First-principles data

Formula  System  Theory  Remark  ²H C_Q [MHz]  Quadrupole asymmetry parameter η
a-In-Zn-O (cation ratio In:Zn = 2:1)  H atom (of a hydroxyl; nearest O at 0.993 and 1.74 Å; its O has In at 2.23 Å (which has 5 O), In at 2.25 Å (5 O), In at 2.29 Å (6 O)) at interstitial H (charge +1; as a hydroxyl; nearest metals Zn at 2.3 Å, In at 2.6 Å, In at 2.7 Å, In at 2.8 Å and In at 3.0 Å)  HSE06 on r²SCAN geometries  such values missed their lab check, which had only other elements; a learned potential made the glass  0.211  0.06
a-Ga-Zn-O (cation ratio Ga:Zn = 1:5)  H atom (neighbours Zn at 1.68 Å (which has 3 O), Zn at 1.73 Å (3 O); nearest O at 2.53 and 2.75 Å) at an O vacancy holding one H (charge -1; as H on metal; the missing O was bonded to 4 Zn; nearest metals Zn at 1.6 Å, Zn at 1.7 Å, Zn at 1.7 Å, Zn at 2.2 Å and Zn at 3.5 Å)  HSE06 on r²SCAN geometries  such values missed their lab check, which had only other elements; a learned potential made the glass; metals trap two of the electrons, and in HSE06 such forms are almost never as stable as charge +1  -0.040  0.67
a-In-Zn-O (cation ratio In:Zn = 1:1)  H atom (of a hydroxyl; nearest O at 0.985 and 1.91 Å; its O has In at 2.17 Å (which has 5 O), Zn at 2.18 Å (5 O), In at 2.36 Å (5 O)) at interstitial H (charge -1; as a hydroxyl; nearest metals Zn at 2.5 Å, Zn at 2.5 Å, In at 2.6 Å, In at 2.9 Å and In at 3.1 Å)  LAK on r²SCAN geometries  such values missed their lab check, which had only other elements; a learned potential made the glass; it may ionize in a larger cell; metals trap two of the electrons, and in HSE06 such forms are almost never as stable as charge +1; includes a lasting rearrangement of the glass  0.238  0.03
a-In-Ga-O (cation ratio In:Ga = 3:1)  H atom (neighbours In at 1.87 Å (which has 4 O), In at 2.18 Å (5 O), In at 2.19 Å (5 O); nearest O at 2.37 and 2.47 Å) at an O vacancy with one H 2.3 Å away (charge -1; as H on metal; the missing O was bonded to 3 In; the metals nearest to the vacant site are In at 1.3 Å, In at 2.0 Å, In at 2.5 Å, In at 3.7 Å and In at 3.8 Å)  LAK on r²SCAN geometries  such values missed their lab check, which had only other elements; a learned potential made the glass; the structure isn't a minimum in HSE06; it may ionize in a larger cell; metals trap two of the electrons, and in HSE06 such forms are almost never as stable as charge +1  0.031  0.50
a-In–Ga–Zn–O with cation ratio In:Ga:Zn = 10:1:1  H atom (of a hydroxyl; nearest O at 0.986 and 1.72 Å; its O has In at 2.17 Å (which has 6 O), In at 2.27 Å (5 O), Zn at 2.34 Å (5 O)) at interstitial H (charge -1; as a hydroxyl; nearest metals Ga at 2.4 Å, In at 2.6 Å, In at 2.7 Å, In at 2.7 Å and In at 3.2 Å)  r2SCAN  such values missed their lab check, which had only other elements; a learned potential made the glass; metals trap two of the electrons, and in HSE06 such forms are almost never as stable as charge +1; includes a lasting rearrangement of the glass  0.221  0.02
amorphous In-Ga oxide (In:Ga = 1:5)  H atom (of a hydroxyl; nearest O at 0.980 and 1.88 Å; its O has Ga at 1.82 Å (which has 4 O), Ga at 2.05 Å (6 O)) at interstitial H (charge -1; as a hydroxyl; nearest metals Ga at 2.3 Å, Ga at 2.6 Å, In at 2.7 Å, Ga at 2.8 Å and Ga at 3.1 Å)  LAK on r²SCAN geometries  such values missed their lab check, which had only other elements; a learned potential made the glass; metals trap two of the electrons, and in HSE06 such forms are almost never as stable as charge +1  0.247  0.04
a-In–Ga–Zn–O with cation ratio In:Ga:Zn = 5:1:6  H atom (neighbours Zn at 1.67 Å (which has 3 O), In at 1.84 Å (5 O); nearest O at 2.46 and 2.65 Å) at an O vacancy with one H 2.7 Å away (charge -1; as H on metal; the missing O was bonded to 1 In and 3 Zn; the metals nearest to the vacant site are Zn at 1.6 Å, Zn at 1.8 Å, In at 2.0 Å, Zn at 2.2 Å and Zn at 3.1 Å)  r2SCAN  such values missed their lab check, which had only other elements; a learned potential made the glass; it may ionize in a larger cell; metals trap two of the electrons, and in HSE06 such forms are almost never as stable as charge +1  0.076  0.22
a-In-Zn-O (cation ratio In:Zn = 5:1)  H atom (neighbours Zn at 1.65 Å (which has 3 O), In at 1.90 Å (5 O); nearest O at 2.66 and 2.86 Å) at an O vacancy holding two H (charge 0; as two H on metals; the missing O was bonded to 2 In and 1 Zn; nearest metals Zn at 2.0 Å, In at 2.2 Å, In at 2.5 Å, Zn at 2.7 Å and In at 3.5 Å)  LAK on r²SCAN geometries  such values missed their lab check, which had only other elements; a learned potential made the glass; includes a lasting rearrangement of the glass  0.060  0.49
a-In–Ga–Zn–O with cation ratio In:Ga:Zn = 2:3:1  H atom (of a hydroxyl; nearest O at 0.971 and 2.47 Å; its O has Ga at 2.18 Å (which has 5 O), In at 2.21 Å (6 O), In at 2.45 Å (4 O)) at interstitial H (charge -1; as a hydroxyl; nearest metals Ga at 2.5 Å, In at 2.7 Å, Ga at 2.9 Å, In at 2.9 Å and Ga at 3.1 Å)  LAK on r²SCAN geometries  such values missed their lab check, which had only other elements; a learned potential made the glass; metals trap two of the electrons, and in HSE06 such forms are almost never as stable as charge +1  0.292  0.02
a-In–Ga–Zn–O with cation ratio In:Ga:Zn = 4:1:1  H atom (neighbours Zn at 1.73 Å (which has 4 O), Ga at 1.74 Å (4 O); nearest O at 2.52 and 2.57 Å) at an O vacancy with one H 3.6 Å away (charge -1; as H on metal; the missing O was bonded to 2 In, 1 Ga and 1 Zn; the metals nearest to the vacant site are Zn at 1.8 Å, In at 1.8 Å, Zn at 2.5 Å, In at 2.7 Å and In at 3.5 Å)  LAK on r²SCAN geometries  such values missed their lab check, which had only other elements; a learned potential made the glass; it may ionize in a larger cell; metals trap two of the electrons, and in HSE06 such forms are almost never as stable as charge +1  0.053  0.33
a-In–Ga–Zn–O with cation ratio In:Ga:Zn = 1:1:2  H atom (neighbours Zn at 1.58 Å (which has 3 O), Ga at 1.72 Å (4 O); nearest O at 2.54 and 2.57 Å) at an O vacancy holding one H (charge -1; as H on metal; the missing O was bonded to 1 In, 1 Ga and 2 Zn; nearest metals In at 1.7 Å, Zn at 2.1 Å, Zn at 2.2 Å, Ga at 2.6 Å and Ga at 3.5 Å)  r2SCAN  such values missed their lab check, which had only other elements; a learned potential made the glass; metals trap two of the electrons, and in HSE06 such forms are almost never as stable as charge +1  0.098  0.15
amorphous Ga-Zn oxide (Ga:Zn = 1:1)  H atom (of a hydroxyl; nearest O at 0.982 and 1.96 Å; its O has Ga at 1.89 Å (which has 4 O), Ga at 1.92 Å (4 O)) at interstitial H (charge +1; as a hydroxyl; nearest metals Ga at 2.4 Å, Ga at 2.5 Å, Ga at 2.6 Å, Zn at 2.9 Å and Zn at 3.1 Å)  r2SCAN  such values missed their lab check, which had only other elements; a learned potential made the glass; includes a lasting rearrangement of the glass  0.242  0.08
a-In-Ga-O (cation ratio In:Ga = 1:1)  H atom (of a hydroxyl; nearest O at 0.976 and 1.96 Å; its O has In at 2.18 Å (which has 5 O), In at 2.18 Å (6 O), In at 2.39 Å (6 O)) at interstitial H (charge +1; as a hydroxyl; nearest metals In at 2.5 Å, In at 2.6 Å, In at 2.7 Å, Ga at 2.8 Å and Ga at 2.8 Å)  r2SCAN  such values missed their lab check, which had only other elements; a learned potential made the glass; includes a lasting rearrangement of the glass  0.261  0.06
a-In-Ga-O (cation ratio In:Ga = 1:2)  H atom (of a hydroxyl; nearest O at 1.089 and 1.37 Å; its O has Ga at 1.87 Å (which has 4 O), Ga at 1.88 Å (4 O)) at interstitial H (charge -1; as a hydroxyl; nearest metals Ga at 2.4 Å, Ga at 2.4 Å, Ga at 2.5 Å, Ga at 2.7 Å and In at 2.9 Å)  LAK on r²SCAN geometries  such values missed their lab check, which had only other elements; a learned potential made the glass; metals trap two of the electrons, and in HSE06 such forms are almost never as stable as charge +1; includes a lasting rearrangement of the glass  0.054  0.38
low-density non-crystalline InGaZnO$_{4}$ (mass density 4.75 g/cm³)  H atom (neighbours In at 1.79 Å (which has 4 O), In at 2.07 Å (5 O); nearest O at 2.70 and 2.84 Å) at an O vacancy holding two H (charge 0; as two H on metals; the missing O was bonded to 2 In, 1 Ga and 1 Zn; nearest metals In at 2.0 Å, Ga at 2.3 Å, Zn at 2.6 Å, In at 2.6 Å and Zn at 3.5 Å)  LAK on r²SCAN geometries  such values missed their lab check, which had only other elements; a learned potential made the glass; includes a lasting rearrangement of the glass  0.069  0.11
amorphous In-Ga-Zn oxide (In:Ga:Zn = 2:1:3)  H atom (of a hydroxyl; nearest O at 0.995 and 1.77 Å; its O has Zn at 2.00 Å (which has 4 O), Zn at 2.04 Å (4 O), In at 2.46 Å (6 O)) at interstitial H (charge +1; as a hydroxyl; nearest metals Zn at 2.5 Å, Zn at 2.5 Å, Zn at 2.6 Å, In at 2.7 Å and In at 3.2 Å)  r2SCAN  such values missed their lab check, which had only other elements; a learned potential made the glass; includes a lasting rearrangement of the glass  0.207  0.01